hydroxylated α-cristobalite SiO<sub>2</sub>(101) (single silanols, 4.9 OH/nm²), band of the O-H stretch of weakly hydrogen-bonded OH bonded to Si (the higher in wavenumber of 2 such; 2 modes per cell) at the reacting site before the step O-H* + Hf(NEtMe)4 → O-Hf(NEtMe)3* + HNEtMe, 1.6 nm² cell
functional: rev-vdW-DF2
d<sub>avg</sub> of the bonds involved in the stretching mode: 0.976 angstrom